Computed values

With DFT-r2SCAN, we obtain for TaNbRe2 (C2/m) (remark: doubtful: it includes the strain energy of another functional's geometry) a formation enthalpy of -0.2 eV atom⁻¹.

Calculations on CdHgSe₂ (P4̄m2) with DFT (LDA) yield a formation enthalpy of -0.4 eV atom⁻¹.

With MACE-MPA-0 (machine-learned potential), we obtain for InGa₃As₄ (P3m1) a formation enthalpy of -0.3 eV atom⁻¹.

With DFT-PBEsol, we obtain for a 2D form of NbTeSe a formation enthalpy of -0.6 eV atom⁻¹.